DFT results

| formula | symmetry | functional | remark | ΔE_f [eV atom⁻¹] |
|---|---|---|---|---|
| ClITl₂ | No. 38 | optB88-vdW | doubtful: it includes the strain energy of another functional's geometry | -1.01 |
| AlGaPd₂Sr | No. 119 | r2SCAN+rVV10 | - | -0.71 |
| CaMg2NAs | P4/mmm | SCAN+rVV10 | - | -1.03 |
| Ag₂Ca₃Cu | No. 123 | BLYP | - | -0.37 |
| K2BaO2 | P-3m1 | DFT-r2SCAN | - | -1.80 |
| BaSrGa4O8 | P-31m | DFT-HSE06 | - | -2.31 |
| Al₃Co₂Sr | No. 191 | AM05 | - | -0.23 |
| CsNa₂S₄Sb | No. 121 | PET-OMat-S (machine-learned potential) | - | -0.85 |
| CrFe₄Ni | No. 216 | PET-OMat-S (machine-learned potential) | - | 0.12 |
| Mg₅S₃SeTe | No. 44 | DFT-r2SCAN | - | -1.47 |
| Br₃CdCl₃PRb | No. 1 | DFT-PBEsol | - | -1.01 |
| GeO₄V | No. 82 | MS-PBEl | doubtful: it includes the strain energy of another functional's geometry | -1.92 |